At the r2SCAN level, SmNiB₄ in I4/mmm shows a resistivity at 300 K of a square wire 8 nm wide in r2SCAN of 54.1 μΩ cm.
According to r2SCAN, HoCo₃B₂ in P6/mmm has a resistivity at 300 K of a square wire 8 nm wide in r2SCAN of 9.2 μΩ cm.
According to r2SCAN, V₂B₃ in Cmcm has a resistivity at 300 K of a square wire 8 nm wide in r2SCAN of 20.4 μΩ cm.
At the r2SCAN level, scandium monobismuthide in P6₃/mmc shows a resistivity at 300 K of a square wire 8 nm wide in r2SCAN of 67.0 μΩ cm.
At the r2SCAN level, hafnium indium carbide MAX phase in P6₃/mmc shows a resistivity at 300 K of a square wire 8 nm wide in r2SCAN of 18.8 μΩ cm.
According to r2SCAN, ErHg in Pm3̄m has a resistivity at 300 K of a square wire 8 nm wide in r2SCAN of 39.6 μΩ cm.
At the r2SCAN level, ScTiBe₁₀ in P6/mmm shows a resistivity at 300 K of a square wire 8 nm wide in r2SCAN of 27.3 μΩ cm.
According to r2SCAN, Ni₃PtAl₄ in P4/mmm has a resistivity at 300 K of a square wire 8 nm wide in r2SCAN of 20.9 μΩ cm.